First-principles data

When Na$_{2}$CdGeS$_{4}$ in I-4, #82 is calculated with LDA (remark: doubtful), the hole effective mass m$_{h}$* harmonically averaged over directions is 0.626 m_e.

We ran PBEsol+D3(BJ) on GeBiF$_{5}$ in C2/c, #15 and found that its hole effective mass m$_{h}$* harmonically averaged over directions is 0.712 m_e.

When the lanthanum yttrium scandium oxide La$_{5}$YSc$_{2}$O$_{12}$ in P1, #1 is calculated with LDA (remark: doubtful), the hole effective mass m$_{h}$* harmonically averaged over directions is 3.196 m_e.

We ran r²SCAN on Li$_{2}$Al$_{2}$SSe$_{3}$ in C2, #5 and found that its hole effective mass m$_{h}$* harmonically averaged over directions is 0.665 m_e.

We ran r2SCAN+rVV10 on Hf$_{2}$Ti$_{2}$Se$_{5}$S$_{3}$ in P1, #1 (remark: doubtful: the gap is so narrow that the bands may be inverted) and found that its hole effective mass m$_{h}$* harmonically averaged over directions is 0.234 m_e.

We ran r²SCAN on ordered Cs$_{0.25}$Rb$_{0.75}$Te in Pm, #6 and found that its hole effective mass m$_{h}$* harmonically averaged over directions is 0.673 m_e, its max. Γ phonon freq. (computed cell) is 167.4 cm⁻¹ and its CsTe–RbTe mixing energy (Pbam endmembers as reference) is 4.864 meV/atom.

When Y2S2Se in Immm is calculated with GGA-PBEsol (remark: doubtful), the hole effective mass m$_{h}$* harmonically averaged over directions is 0.637 m_e.

We ran SOGGA on the beryllium cadmium zinc sulfide BeCd$_{2}$ZnS$_{4}$ in R3m, #160 and found that its hole effective mass m$_{h}$* harmonically averaged over directions is 0.437 m_e.

We ran PBEsol+D3(BJ) on Ag$_{6}$N$_{2}$O$_{6}$SeS in R3, #146 (remark: doubtful) and found that its hole effective mass m$_{h}$* harmonically averaged over directions is 1.989 m_e.

We ran LDA on Rb$_{2}$MgCl$_{2}$Br$_{2}$ in I4/mmm, #139 and found that its hole effective mass m$_{h}$* harmonically averaged over directions is 1.645 m_e.

When Bi$_{2}$S$_{2}$Se in Immm, #71 is calculated with r2SCAN+D4 (remark: doubtful), the hole effective mass m$_{h}$* harmonically averaged over directions is 0.236 m_e.

We ran vdW-DF-C09 on ordered ZrS$_{1.5}$Se$_{0.5}$ in C2/m, #12 and found that its hole effective mass m$_{h}$* harmonically averaged over directions is 0.321 m_e.

When the silver copper aluminum selenide AgCuAl$_{2}$Se$_{4}$ in I-4, #82 is calculated with r²SCAN, the hole effective mass m$_{h}$* harmonically averaged over directions is 0.568 m_e.

We ran GGA-PBEsol on LiIn$_{2}$PS$_{2}$ in I-4m2, #119 and found that its hole effective mass m$_{h}$* harmonically averaged over directions is 0.360 m_e, its polycrystalline shear modulus in the Voigt-Reuss-Hill approximation is 21.01 GPa, its aggregate Young's modulus Y (VRH) is 54.77 GPa, its stiffness matrix element C11 is 93.89 GPa and its stiffness matrix element C12 is 22.56 GPa.

When Na$_{4}$AgF$_{4}$Br in Cm, #8 is calculated with GGA-PBEsol (remark: doubtful), the hole effective mass m$_{h}$* harmonically averaged over directions is 2.173 m_e.

When BiSbNb$_{2}$O$_{8}$ in Cm, #8 is calculated with LDA (remark: doubtful), the hole effective mass m$_{h}$* harmonically averaged over directions is 2.159 m_e.

We ran r²SCAN on Cs$_{2}$KZrOCl$_{5}$ in I4mm, #107 (remark: doubtful) and found that its hole effective mass m$_{h}$* harmonically averaged over directions is 2.067 m_e.

When MgZn$_{6}$Se$_{5}$Te$_{2}$ in R3m, #160 is calculated with GGA-PBEsol (remark: doubtful: the gap is so narrow that the bands may be inverted), the hole effective mass m$_{h}$* harmonically averaged over directions is 0.280 m_e.

When CaZnOSe in P6$_{3}$mc, #186 is calculated with PBEsol+D3, the hole effective mass m$_{h}$* harmonically averaged over directions is 0.372 m_e, the polycrystalline shear modulus in the Voigt-Reuss-Hill approximation is 32.39 GPa, the aggregate Young's modulus Y (VRH) is 84.70 GPa, the stiffness matrix element C11 is 127.9 GPa and the stiffness matrix element C12 is 61.86 GPa.

We ran GGA-PBEsol on In5GaP6 in P3m1 and found that its hole effective mass m$_{h}$* harmonically averaged over directions is 0.149 m_e, its polycrystalline shear modulus in the Voigt-Reuss-Hill approximation is 33.69 GPa, its aggregate Young's modulus Y (VRH) is 86.84 GPa, its stiffness matrix element C11 is 115.5 GPa and its stiffness matrix element C12 is 48.61 GPa.

When the lithium yttrium telluride LiYTe$_{2}$ in P3m1, #156 is calculated with r²SCAN, the hole effective mass m$_{h}$* harmonically averaged over directions is 0.384 m_e.

We ran rVV10 on As$_{4}$SO$_{3}$ in P1, #1 (remark: doubtful: the gap is so narrow that the bands may be inverted) and found that its hole effective mass m$_{h}$* harmonically averaged over directions is 0.669 m_e.

When Na4SeS in Pmmn (2 + 2 superlattice) is calculated with GGA-PBEsol, the hole effective mass m$_{h}$* harmonically averaged over directions is 1.468 m_e, the polycrystalline shear modulus in the Voigt-Reuss-Hill approximation is 16.79 GPa, the aggregate Young's modulus Y (VRH) is 41.94 GPa, the Poisson's ratio from the Hill-averaged bulk and shear moduli is 0.249, the longitudinal sound velocity v$_{l}$ (polycrystalline) is 4.657 km/s and the transverse elastic wave velocity in the polycrystal is 2.692 km/s.

When Ga4P2AsSb in I-42m is calculated with GGA-PBEsol, the hole effective mass m$_{h}$* harmonically averaged over directions is 0.113 m_e, the polycrystalline shear modulus in the Voigt-Reuss-Hill approximation is 43.46 GPa, the aggregate Young's modulus Y (VRH) is 108.2 GPa, the stiffness matrix element C11 is 111.4 GPa and the stiffness matrix element C12 is 50.10 GPa.